DFT results

rev-vdW-DF2//r2SCAN+rVV10 run on SF4 adsorbed on Si(100)-(2×1), with one OH and one H on each dimer, and every OH on the same side of the row, coverage 0.85 per nm², intact (remark: not checked against measurements; at best metastable, as a reacted form is lower in r2SCAN+rVV10) finished: adsorption energy (negative if bound) = -0.48 eV